Relaxed structures from a DFT study of Cu(C2H4) adsorbed on Al/Cu-terminated θ-CuAl2(101)

They can include metastable forms and reference structures, such as a clean host or a free molecule. Learned potentials proposed many of the starting structures, and made any amorphous part.

A slab (Al48C2Cu25H4), relaxed in rev-vdW-DF2 with the first 30 atoms held:
79
Lattice="12.0884 0 0 -3.0221 11.6434 0 0 0 22.5" pbc="T T F"
Al 3.979 2.763 6
Al 10.023 2.763 6
Al 0.957 6.644 6
Al 7.001 6.644 6
Al -2.065 10.525 6
Al 3.979 10.525 6
Cu 0 1.254 6.348
Cu 6.044 1.254 6.348
Cu 3.022 5.135 6.348
Cu 9.066 5.135 6.348
Cu 0 9.016 6.348
Cu 6.044 9.016 6.348
Al 0.957 3.626 6.696
Al 7.001 3.626 6.696
Al 3.979 7.507 6.696
Al 10.023 7.507 6.696
Al 0.957 11.388 6.696
Al 7.001 11.388 6.696
Al 2.065 1.235 7.896
Al 8.11 1.235 7.896
Al -0.957 5.116 7.896
Al 5.088 5.116 7.896
Al 2.065 8.997 7.896
Al 8.11 8.997 7.896
Cu 3.022 3.607 8.244
Cu 9.066 3.607 8.244
Cu 0 7.488 8.244
Cu 6.044 7.488 8.244
Cu 3.022 11.369 8.244
Cu 9.066 11.369 8.244
Al 5.076 2.094 8.591
Al 11.124 2.084 8.592
Al 2.062 5.966 8.594
Al 8.093 5.961 8.596
Al -0.961 9.84 8.621
Al 5.051 9.837 8.605
Al 0.985 3.557 9.764
Al 7.019 3.566 9.773
Al 10.034 7.44 9.757
Al 3.973 7.466 9.807
Al 0.969 11.345 9.751
Al 7.013 11.335 9.77
Cu 9.078 2.058 10.147
Cu -0.011 5.912 10.135
Cu 6.027 5.937 10.146
Cu 3.028 2.038 10.153
Cu 2.996 9.816 10.184
Cu 9.058 9.806 10.15
Al 7.045 0.557 10.37
Al 0.968 0.497 10.491
Al 4.008 4.369 10.488
Al 10.033 4.384 10.513
Al 0.966 8.255 10.49
Al 7.013 8.259 10.519
Al 2.03 5.847 11.609
Al 8.077 5.888 11.647
Al 5.053 9.801 11.629
Al 5.025 2.009 11.722
Al 11.097 1.999 11.653
Al -0.963 9.759 11.665
Cu 3.018 0.408 12.016
Cu 0.03 4.303 12.032
Cu 6.08 4.314 12.029
Cu 9.105 8.194 12.035
Cu 9.115 0.445 12.07
Cu 2.986 8.168 12.131
Al 7.727 2.533 12.343
Al -1.339 6.405 12.336
Al 4.678 6.363 12.338
Al 1.662 2.499 12.356
Al 7.741 10.294 12.352
Al 1.778 10.376 12.374
Cu 6.658 0.276 12.765
C 2.33 9.284 14.014
H 3.062 8.516 14.305
C 2.882 10.711 14.279
H 1.39 9.05 14.534
H 3.866 10.669 14.77
H 2.199 11.31 14.898

A slab (Al48C2Cu25H4), relaxed in rev-vdW-DF2 with the first 30 atoms held:
79
Lattice="12.0884 0 0 -3.0221 11.6434 0 0 0 22.5" pbc="T T F"
Al 3.979 2.763 6
Al 10.023 2.763 6
Al 0.957 6.644 6
Al 7.001 6.644 6
Al -2.065 10.525 6
Al 3.979 10.525 6
Cu 0 1.254 6.348
Cu 6.044 1.254 6.348
Cu 3.022 5.135 6.348
Cu 9.066 5.135 6.348
Cu 0 9.016 6.348
Cu 6.044 9.016 6.348
Al 0.957 3.626 6.696
Al 7.001 3.626 6.696
Al 3.979 7.507 6.696
Al 10.023 7.507 6.696
Al 0.957 11.388 6.696
Al 7.001 11.388 6.696
Al 2.065 1.235 7.896
Al 8.11 1.235 7.896
Al -0.957 5.116 7.896
Al 5.088 5.116 7.896
Al 2.065 8.997 7.896
Al 8.11 8.997 7.896
Cu 3.022 3.607 8.244
Cu 9.066 3.607 8.244
Cu 0 7.488 8.244
Cu 6.044 7.488 8.244
Cu 3.022 11.369 8.244
Cu 9.066 11.369 8.244
Al 5.08 2.086 8.592
Al 11.116 2.077 8.6
Al 2.048 5.962 8.589
Al 8.091 5.963 8.588
Al -0.973 9.843 8.601
Al 5.06 9.839 8.589
Al 6.988 11.322 9.733
Al 0.965 3.564 9.759
Al 7.026 3.565 9.767
Al 3.987 7.445 9.757
Al 10.034 7.441 9.758
Al 0.974 11.338 9.771
Cu 3.022 2.049 10.135
Cu -0.015 5.926 10.146
Cu 3.001 9.803 10.148
Cu 9.05 9.798 10.137
Cu 9.068 2.037 10.162
Cu 6.03 5.919 10.151
Al 1.004 0.53 10.393
Al 6.987 0.504 10.495
Al 3.988 4.382 10.499
Al 10.033 4.372 10.513
Al 7.007 8.241 10.49
Al 0.955 8.258 10.521
Al 5.023 9.751 11.648
Al 5.031 2.001 11.663
Al 11.078 2.005 11.719
Al 2.019 5.877 11.653
Al 8.062 5.862 11.654
Al -1.013 9.769 11.68
Cu 9.039 0.416 12.021
Cu 0.018 4.311 12.033
Cu 6.059 4.302 12.037
Cu 3.037 8.181 12.033
Cu 9.08 8.172 12.023
Cu 3.047 0.436 12.057
Al 1.75 2.61 12.313
Al -1.362 6.395 12.343
Al 4.684 6.399 12.344
Al 7.64 10.241 12.277
Al 1.679 10.285 12.345
Al 7.692 2.51 12.358
Cu 0.595 0.265 12.813
C -0.017 0.464 14.91
H -1.971 10.242 14.867
C -1.907 11.332 14.854
H 11.08 0.017 14.985
H 2.107 0.121 14.985
H 0.042 1.541 15.078

A slab (Al48C2Cu25H4), relaxed in rev-vdW-DF2 with the first 30 atoms held:
79
Lattice="12.0884 0 0 -3.0221 11.6434 0 0 0 22.5" pbc="T T F"
Al 3.979 2.763 6
Al 10.023 2.763 6
Al 0.957 6.644 6
Al 7.001 6.644 6
Al -2.065 10.525 6
Al 3.979 10.525 6
Cu 0 1.254 6.348
Cu 6.044 1.254 6.348
Cu 3.022 5.135 6.348
Cu 9.066 5.135 6.348
Cu 0 9.016 6.348
Cu 6.044 9.016 6.348
Al 0.957 3.626 6.696
Al 7.001 3.626 6.696
Al 3.979 7.507 6.696
Al 10.023 7.507 6.696
Al 0.957 11.388 6.696
Al 7.001 11.388 6.696
Al 2.065 1.235 7.896
Al 8.11 1.235 7.896
Al -0.957 5.116 7.896
Al 5.088 5.116 7.896
Al 2.065 8.997 7.896
Al 8.11 8.997 7.896
Cu 3.022 3.607 8.244
Cu 9.066 3.607 8.244
Cu 0 7.488 8.244
Cu 6.044 7.488 8.244
Cu 3.022 11.369 8.244
Cu 9.066 11.369 8.244
Al 5.076 2.079 8.622
Al 11.096 2.074 8.598
Al 2.048 5.964 8.598
Al 8.088 5.967 8.585
Al -0.988 9.835 8.59
Al 5.044 9.822 8.593
Al 7.024 11.299 9.718
Al 0.968 3.56 9.758
Al 7.019 3.597 9.75
Al 10.038 7.442 9.765
Al 3.981 7.472 9.77
Al 0.947 11.321 9.767
Cu 6.009 5.922 10.133
Cu 9.046 9.783 10.143
Cu 3.006 2.031 10.155
Cu 9.046 2.065 10.215
Cu -0.023 5.916 10.154
Cu 2.992 9.85 10.216
Al 7.075 0.55 10.33
Al 0.957 0.478 10.488
Al 3.952 4.39 10.486
Al 10.016 4.377 10.516
Al 0.958 8.246 10.494
Al 7.026 8.223 10.503
Al 11.108 1.977 11.611
Al 4.995 1.971 11.703
Al 8.02 5.847 11.673
Al 1.998 5.864 11.671
Al -1.069 9.738 11.675
Al 5.065 9.667 11.663
Cu 9.119 0.316 11.955
Cu 2.981 0.406 12.033
Cu 0.01 4.293 12.04
Cu 5.998 4.289 11.984
Cu 9.077 8.141 12.04
Cu 3.015 8.164 12.049
Al 4.676 6.386 12.349
Al 1.656 2.513 12.351
Al 7.657 2.527 12.384
Al -1.376 6.366 12.355
Al 1.474 10.147 12.42
Al 7.74 10.22 12.356
Cu 3.51 11.562 12.592
C 7.894 1.921 14.324
C 6.984 0.728 14.419
H 8.95 1.681 14.515
H 6.007 0.949 14.866
H 7.591 2.776 14.948
H 4.422 11.49 14.888

A slab (Al48C2Cu25H4), relaxed in rev-vdW-DF2 with the first 30 atoms held:
79
Lattice="12.0884 0 0 -3.0221 11.6434 0 0 0 22.5" pbc="T T F"
Al 3.979 2.763 6
Al 10.023 2.763 6
Al 0.957 6.644 6
Al 7.001 6.644 6
Al -2.065 10.525 6
Al 3.979 10.525 6
Cu 0 1.254 6.348
Cu 6.044 1.254 6.348
Cu 3.022 5.135 6.348
Cu 9.066 5.135 6.348
Cu 0 9.016 6.348
Cu 6.044 9.016 6.348
Al 0.957 3.626 6.696
Al 7.001 3.626 6.696
Al 3.979 7.507 6.696
Al 10.023 7.507 6.696
Al 0.957 11.388 6.696
Al 7.001 11.388 6.696
Al 2.065 1.235 7.896
Al 8.11 1.235 7.896
Al -0.957 5.116 7.896
Al 5.088 5.116 7.896
Al 2.065 8.997 7.896
Al 8.11 8.997 7.896
Cu 3.022 3.607 8.244
Cu 9.066 3.607 8.244
Cu 0 7.488 8.244
Cu 6.044 7.488 8.244
Cu 3.022 11.369 8.244
Cu 9.066 11.369 8.244
Al 5.059 2.077 8.589
Al 11.115 2.081 8.602
Al 2.058 5.967 8.592
Al 8.094 5.958 8.6
Al -0.974 9.844 8.589
Al 5.069 9.844 8.588
Al 6.989 3.559 9.734
Al 0.974 3.576 9.774
Al 4.003 7.446 9.767
Al 10.031 7.446 9.758
Al 0.965 11.327 9.757
Al 7.011 11.323 9.757
Cu 3 2.041 10.148
Cu 9.05 2.035 10.136
Cu 0 5.929 10.135
Cu 9.051 9.809 10.146
Cu 6.045 5.919 10.162
Cu 3.007 9.801 10.151
Al 10.071 4.41 10.395
Al 0.95 0.501 10.523
Al 7.006 0.479 10.49
Al 3.966 4.385 10.495
Al 0.966 8.263 10.499
Al 7.01 8.255 10.512
Al 5.023 1.989 11.648
Al 11.069 2.011 11.691
Al 2.009 5.881 11.663
Al 8.057 5.892 11.712
Al 5.04 9.742 11.654
Al -1.003 9.76 11.652
Cu 3.036 0.42 12.033
Cu 9.079 0.407 12.023
Cu 6.021 4.298 12.021
Cu 3.036 8.183 12.037
Cu 9.086 8.196 12.031
Cu 0.023 4.319 12.061
Al 1.678 2.525 12.347
Al 7.64 2.475 12.279
Al -1.267 6.497 12.311
Al 1.661 10.281 12.344
Al 7.705 10.277 12.343
Al 4.67 6.391 12.358
Cu 9.655 4.162 12.814
H 9.915 2.498 14.9
C 10.086 3.576 14.873
C 9.037 4.46 14.9
H -0.974 3.911 15.014
H 8.003 4.117 14.958
H 9.202 5.529 15.055

A slab (Al48C2Cu25H4), relaxed in rev-vdW-DF2 with the first 30 atoms held:
79
Lattice="12.0884 0 0 -3.0221 11.6434 0 0 0 22.5" pbc="T T F"
Al 3.979 2.763 6
Al 10.023 2.763 6
Al 0.957 6.644 6
Al 7.001 6.644 6
Al -2.065 10.525 6
Al 3.979 10.525 6
Cu 0 1.254 6.348
Cu 6.044 1.254 6.348
Cu 3.022 5.135 6.348
Cu 9.066 5.135 6.348
Cu 0 9.016 6.348
Cu 6.044 9.016 6.348
Al 0.957 3.626 6.696
Al 7.001 3.626 6.696
Al 3.979 7.507 6.696
Al 10.023 7.507 6.696
Al 0.957 11.388 6.696
Al 7.001 11.388 6.696
Al 2.065 1.235 7.896
Al 8.11 1.235 7.896
Al -0.957 5.116 7.896
Al 5.088 5.116 7.896
Al 2.065 8.997 7.896
Al 8.11 8.997 7.896
Cu 3.022 3.607 8.244
Cu 9.066 3.607 8.244
Cu 0 7.488 8.244
Cu 6.044 7.488 8.244
Cu 3.022 11.369 8.244
Cu 9.066 11.369 8.244
Al 5.066 2.081 8.596
Al 11.121 2.083 8.601
Al 2.054 5.96 8.602
Al 8.104 5.97 8.589
Al -0.995 9.835 8.611
Al 5.08 9.836 8.624
Al 0.974 3.56 9.766
Al 7.006 3.588 9.754
Al 3.973 7.444 9.757
Al 10.026 7.456 9.817
Al 0.974 11.326 9.76
Al 6.996 11.345 9.757
Cu 9.037 2.057 10.117
Cu -0.006 5.913 10.137
Cu 3.007 2.046 10.154
Cu 6.03 5.943 10.15
Cu 3.034 9.807 10.174
Cu 9.051 9.828 10.225
Al 7.068 8.331 10.343
Al 0.96 0.514 10.502
Al 6.979 0.522 10.5
Al 3.985 4.391 10.511
Al 10.072 4.357 10.486
Al 0.968 8.252 10.49
Al 8.092 5.808 11.604
Al -0.981 9.74 11.63
Al 5.024 2 11.681
Al 11.035 2.019 11.697
Al 2.001 5.891 11.681
Al 5.101 9.775 11.735
Cu 3.035 0.422 12.038
Cu 9.01 0.471 11.991
Cu 0.044 4.28 12.041
Cu 6.052 4.312 12.032
Cu 2.996 8.204 12.038
Cu 9.053 8.114 12.147
Al 7.702 2.545 12.349
Al -1.293 6.369 12.334
Al 8.03 10.834 12.349
Al 1.678 2.508 12.369
Al 4.639 6.414 12.359
Al 1.67 10.305 12.36
Cu 6.659 7.884 12.646
C 8.144 8.622 14.067
C 8.44 10.117 14.171
H -2.587 10.298 14.406
H 7.157 8.389 14.538
H 8.858 7.973 14.592
H 7.823 10.636 14.924
